rev-vdW-DF2 gives NH<sub>3</sub> overlayer on δ-Ni<sub>2</sub>Si(100) with Ni termination (Miller indices for b < a < c) (supercell area of 1.05 nm²) an electron work function at a surface coverage of 3.8 nm⁻² of 2.12 eV, an average net Bader charge on each adsorbate at 3.8 nm^-2 of 0.06 e, an electron work function at a surface coverage of 4.8 nm⁻² of 2.13 eV, an average net Bader charge on each adsorbate at 4.8 nm^-2 of 0.03 e, an electron work function at a surface coverage of 5.7 nm⁻² of 2.19 eV and an average net Bader charge on each adsorbate at 5.7 nm^-2 of 0.01 e.
RPBE//r2SCAN+rVV10 predicts that clean Ag(100) (1.33 nm² supercell) has a work function Φ of 4.05 eV.
rev-vdW-DF2 predicts that CN adlayer on Si-terminated NiSi<sub>2</sub>(111) (supercell area of 1.15 nm²) (remark: the surface itself rearranges; lies above a mixture of thinner and denser layers in rev-vdW-DF2; may be far too high, as forms that rebuild the surface were set aside) has an electron work function at a surface coverage of 11.3 nm⁻² of 8.32 eV, an average net Bader charge on each adsorbate at 11.3 nm^-2 of -0.86 e, an electron work function at a surface coverage of 14.8 nm⁻² of 8.45 eV and an average net Bader charge on each adsorbate at 14.8 nm^-2 of -1.38 e.
r²SCAN predicts that a suspended 0.78 nm diameter [111]-oriented nanowire of cubic Al<sub>3</sub>Sc [Pm-3m] (20 atoms per unit cell, composition Al<sub>15</sub>Sc<sub>5</sub>) (remark: this method missed its lab check on elements' work functions; magnetic here, unlike the bulk, perhaps spuriously) has a work function Φ of 3.84 eV.
rev-vdW-DF2 gives lone cesium atom on a free-standing one-layer 1H-TaS<sub>2</sub> membrane with one vacant S column (two S atoms missing) (adsorbed state, 46-atom supercell of the sheet) an electron work function at the surface on the atom's side of 4.56 eV.
r2SCAN+rVV10 predicts that a full inhibitor layer of 1,2,4-triazole (bound by triazole → C2H3N3*) on bare Mo(110) (1.54 nm² cell, 2.6 molecules per nm²) has a work function Φ of 3.49 eV.
r2SCAN+rVV10 gives a full inhibitor layer of methoxytrimethylsilane (bound by SiMe3(OMe) → SiC4H11O* + ½ H2) on clean Cu(111) (1.48 nm² supercell, coverage of 2.7 molecules/nm²) (remark: the full layer is bonded otherwise than a lone molecule; the full layer is unfavourable at 200 °C and 100 Pa; this layer may not form) a work function Φ of 3.21 eV.
rev-vdW-DF2 gives an overlayer of OH on Si-terminated TiSi(210) (b < c < a setting) (supercell area of 0.97 nm²) (remark: at best metastable in rev-vdW-DF2; lies above a mixture of thinner and denser layers in rev-vdW-DF2) an electron work function at a surface coverage of 12.3 nm⁻² of 3.71 eV and an average net Bader charge on each adsorbate at 12.3 nm^-2 of -0.74 e.
r²SCAN gives a free-standing 1.15 nm diameter [110] nanowire of NiAl [Pm-3m] (36 atoms per repeat, as Al18Ni18) (remark: this method missed its lab check on elements' work functions; magnetic here, unlike the bulk, perhaps spuriously) a work function Φ of 4.48 eV.
rev-vdW-DF2 gives CN adsorbed on N/Ti-terminated TiN(100) (supercell area of 1.07 nm²) an electron work function at a surface coverage of 6.5 nm⁻² of 7.04 eV, an average net Bader charge on each adsorbate at 6.5 nm^-2 of -0.62 e, an electron work function at a surface coverage of 8.4 nm⁻² of 7.90 eV, an average net Bader charge on each adsorbate at 8.4 nm^-2 of -0.57 e, an electron work function at a surface coverage of 10.2 nm⁻² of 8.69 eV and an average net Bader charge on each adsorbate at 10.2 nm^-2 of -0.51 e.
rev-vdW-DF2 predicts that C<sub>2</sub>H<sub>5</sub> adsorbed on Ni(111) (supercell area of 0.85 nm²) has an electron work function at a surface coverage of 4.7 nm⁻² of 3.67 eV, an average net Bader charge on each adsorbate at 4.7 nm^-2 of -0.31 e, an electron work function at a surface coverage of 5.9 nm⁻² of 3.85 eV, an average net Bader charge on each adsorbate at 5.9 nm^-2 of -0.26 e, an electron work function at a surface coverage of 7.1 nm⁻² of 3.74 eV and an average net Bader charge on each adsorbate at 7.1 nm^-2 of -0.26 e.
r2SCAN+rVV10 gives epitaxial Ti strained to the in-plane lattice of Rh(110) (film thickness of 2 monolayers) (remark: the slab's magnetism may be an artefact) a Φ of 3.77 eV, a min. distance, first deposited layer to substrate rhodium atoms of 2.61 Å, an average Bader charge of the first-layer atoms of 0.81 e, an abs(μ<sub>spin</sub>) per atom (Hirshfeld, top layer) of 1.38 Bohr magnetons and a d-band center of the top layer relative to the Fermi level of 1.22 eV.
PBEsol on rescaled r2SCAN geometries predicts that an unsupported (111) film with a thickness of 1.84 nm, made of cubic CoSi<sub>2</sub> [Fm-3m] (18-atomic-layer slab, Si-terminated on both sides, unrelaxed spacing of 0.77 Å to the subsurface Co layer) (remark: this method missed its lab check on elements' work functions) has a work function Φ of 5.15 eV.
rev-vdW-DF2 predicts that a C6H5C2H5 adlayer on Ru(10-15) (1.69 nm² cell, PhEt: ethylbenzene) has an electron work function at a surface coverage of 2.4 nm⁻² of 3.40 eV and an average net Bader charge on each adsorbate at 2.4 nm^-2 of -0.46 e.
rev-vdW-DF2 predicts that CHC adsorbed on W(110) (supercell area of 1.14 nm²) has an electron work function at a surface coverage of 3.5 nm⁻² of 4.50 eV, an average net Bader charge on each adsorbate at 3.5 nm^-2 of -1.45 e, an electron work function at a surface coverage of 4.4 nm⁻² of 4.49 eV, an average net Bader charge on each adsorbate at 4.4 nm^-2 of -1.41 e, an electron work function at a surface coverage of 5.3 nm⁻² of 4.39 eV and an average net Bader charge on each adsorbate at 5.3 nm^-2 of -1.38 e.
r2SCAN+rVV10 predicts that V adatom on porous free-standing graphene lacking one six-atom ring, the 6 dangling-bond edge atoms each capped by one H (adsorbed state, 72-atom supercell of the sheet) has an electron work function at the surface on the atom's side of 3.59 eV.